At the PET-OMat-S (machine-learned potential) level, orthorhombic ZrScRu intermetallic in No. 47 (remark: without LO-TO splitting) shows a highest-frequency Γ mode without LO–TO splitting of 284 cm⁻¹.
According to HSE06+D3(BJ), triclinic C₁₀H₄Cl₅NO₂S in No. 2 (remark: without LO-TO splitting) has a highest-frequency Γ mode without LO–TO splitting of 3233 cm⁻¹.
At the r2SCAN level, orthorhombic ruthenium nickel silicide (RuNi₅Si₆) in No. 25 (remark: without LO-TO splitting) shows a highest-frequency Γ mode without LO–TO splitting of 433 cm⁻¹.
At the HSE06+D3(BJ) level, monoclinic F₈IO₂Sb in No. 14 (pressure: 8 GPa) (remark: without LO-TO splitting) shows a highest-frequency Γ mode without LO–TO splitting of 914 cm⁻¹.
According to PET-MAD-S 1.6 (machine-learned potential), tetragonal AuCu₂Ag intermetallic in No. 119 (remark: without LO-TO splitting) has a highest-frequency Γ mode without LO–TO splitting of 184 cm⁻¹.
At the PET-MAD-S 1.6 (machine-learned potential) level, Pb2SnSiSb4 in I-4 (remark: without LO-TO splitting) shows a highest-frequency Γ mode without LO–TO splitting of 177 cm⁻¹.
At the MACE-MPA-0 (machine-learned potential) level, tetragonal La₂PtGa₁₀ intermetallic in No. 139 (remark: without LO-TO splitting) shows a highest-frequency Γ mode without LO–TO splitting of 241 cm⁻¹.
According to PET-OMat-S (machine-learned potential), tetragonal Ba₃Mg₄La intermetallic in No. 123 (remark: without LO-TO splitting) has a highest-frequency Γ mode without LO–TO splitting of 165 cm⁻¹.
According to PBEsol, hexagonal C₂SiTi in No. 186 (+2.4% [0001]/[112̄0] shear strain) (remark: without LO-TO splitting) has a highest-frequency Γ mode without LO–TO splitting of 792 cm⁻¹.
At the SevenNet-0 (machine-learned potential) level, monoclinic lead tin cadmium selenide (PbSnCdSe₃) in No. 11 (remark: without LO-TO splitting) shows a highest-frequency Γ mode without LO–TO splitting of 161 cm⁻¹.
At the MACE-MPA-0 (machine-learned potential) level, HfTiCo2Ge4 in P4mm (remark: without LO-TO splitting) shows a highest-frequency Γ mode without LO–TO splitting of 281 cm⁻¹.
According to HSEsol, Ta6C in P-31m (remark: without LO-TO splitting) has a highest-frequency Γ mode without LO–TO splitting of 753 cm⁻¹.
According to SevenNet-0 (machine-learned potential), hexagonal silver uranium fluoride (Ag₂UF₆) in No. 189 (remark: without LO-TO splitting) has a highest-frequency Γ mode without LO–TO splitting of 382 cm⁻¹.
At the PBEsol level, cubic PoSn in No. 216 (remark: without LO-TO splitting) shows a highest-frequency Γ mode without LO–TO splitting of 103 cm⁻¹.
At the LDA level, SnTiCl6 in Fm-3m (remark: without LO-TO splitting) shows a highest-frequency Γ mode without LO–TO splitting of 354 cm⁻¹.
At the PBEsol level, monoclinic Ag₂CuS₃SeV in No. 8 (remark: without LO-TO splitting) shows a highest-frequency Γ mode without LO–TO splitting of 410 cm⁻¹.
At the PET-OMat-S (machine-learned potential) level, trigonal yttrium manganese oxide (YMn₂O₆) in No. 162 (remark: without LO-TO splitting) shows a highest-frequency Γ mode without LO–TO splitting of 656 cm⁻¹.
According to PBEsol, Au2CoSn in Fm-3m (remark: not the ground state; without LO-TO splitting) has a highest-frequency Γ mode without LO–TO splitting of 140 cm⁻¹.
At the SevenNet-l3i5 (machine-learned potential) level, tetragonal Hf₄Fe₃Zn intermetallic in No. 123 (remark: without LO-TO splitting) shows a highest-frequency Γ mode without LO–TO splitting of 230 cm⁻¹.
At the MACE-MPA-0 (machine-learned potential) level, tetragonal lead cadmium sulfide (Pb₄CdS₅) in No. 139 (remark: without LO-TO splitting) shows a highest-frequency Γ mode without LO–TO splitting of 293 cm⁻¹.
At the PET-OMat-S (machine-learned potential) level, tetragonal Br₂Cl₄CsPtRb in No. 119 (remark: without LO-TO splitting) shows a highest-frequency Γ mode without LO–TO splitting of 311 cm⁻¹.
At the rVV10 level, WZrSTe3 in P3m1 (remark: without LO-TO splitting) shows a highest-frequency Γ mode without LO–TO splitting of 260 cm⁻¹.
According to MACE-MPA-0 (machine-learned potential), cubic magnesium molybdenum telluride (MgMo₅Te₈) in No. 216 (remark: without LO-TO splitting) has a highest-frequency Γ mode without LO–TO splitting of 299 cm⁻¹.
At the PET-OMat-S (machine-learned potential) level, tetragonal Zr₂Sn intermetallic in No. 140 (remark: without LO-TO splitting) shows a highest-frequency Γ mode without LO–TO splitting of 245 cm⁻¹.
According to MACE-MPA-0 (machine-learned potential), monoclinic N₂OTaY in No. 14 (remark: without LO-TO splitting) has a highest-frequency Γ mode without LO–TO splitting of 842 cm⁻¹.
According to HSE06+D3(BJ), orthorhombic C₁₀H₆N₄O₄ in No. 69 (remark: without LO-TO splitting) has a highest-frequency Γ mode without LO–TO splitting of 3243 cm⁻¹.
According to SevenNet-0 (machine-learned potential), rhombohedral zinc tin selenide (ZnSnSe) in No. 160 (remark: doubtful: it relaxed to a cell whose proportions differ from the given one's by over 8%; without LO-TO splitting) has a highest-frequency Γ mode without LO–TO splitting of 219 cm⁻¹.
At the HSE06 level, trigonal cobalt aluminum silicide (Co₂Al₂Si) in No. 164 (remark: without LO-TO splitting) shows a highest-frequency Γ mode without LO–TO splitting of 394 cm⁻¹.
At the GFN1-xTB (tight binding) level, trigonal Al₄As₆BGa in No. 156 (remark: without LO-TO splitting) shows a highest-frequency Γ mode without LO–TO splitting of 579 cm⁻¹.
At the SevenNet-l3i5 (machine-learned potential) level, SmHfSi in I4/mmm (remark: without LO-TO splitting) shows a highest-frequency Γ mode without LO–TO splitting of 240 cm⁻¹.
According to r2SCAN, tetragonal Au₂InSn intermetallic in No. 123 (remark: without LO-TO splitting) has a highest-frequency Γ mode without LO–TO splitting of 169 cm⁻¹.
According to vdW-DF-C09, LuGaO3 in Pm-3m (remark: without LO-TO splitting) has a highest-frequency Γ mode without LO–TO splitting of 758 cm⁻¹.